{"compound": "gaseous SnCp(OH)", "system": "name: (cyclopentadienyl)(hydroxo)tin", "method": "binary-encounter-Bethe (BEB) theory on Hartree-Fock orbitals with an ωB97M-V threshold", "remark": "not checked against measurements", "total EI cross section (10 eV) [Å²]": 0.720, "total EI cross section (12 eV) [Å²]": 1.92, "total EI cross section (15 eV) [Å²]": 3.69, "total EI cross section (20 eV) [Å²]": 7.15, "total EI cross section (30 eV) [Å²]": 12.1, "total EI cross section (50 eV) [Å²]": 16.1}
{"compound": "neutral Sn atom interacting with a neutral W atom in vacuum", "system": "lowest electronic state found, spin-unrestricted", "method": "scalar-relativistic PBE0", "remark": "unlike r2SCAN's", "twice the total spin projection (2S_z) at 1.2 Å": 0.00, "twice the total spin projection (2S_z) at 1.6 Å": 2}
{"compound": "the reaction Hf(N(CH3)2)(NH3)* → Hf(NH3)* + N(CH3)2* on Hf/N-terminated HfN(100)", "method": "optB88-vdW//rev-vdW-DF2", "remark": "the same calculation in rev-vdW-DF2 missed its lab check; the program warned about an electronic state", "forward barrier Ea,fwd, referenced to the adsorbed reactant [eV]": 1.29}
{"compound": "In-Ga-Zn oxide (amorphous, 2:2:1 metal atomic ratio)", "system": "O atom (bonded to 1 In and 2 Ga at 1.85 to 2.11 Å), defect-free, quenched sample 7", "method": "HSE06 on r2SCAN geometries", "remark": "such values missed their lab check; a learned potential made the glass", "electric quadrupole coupling constant C_Q of the O-17 nucleus [MHz]": 4.84}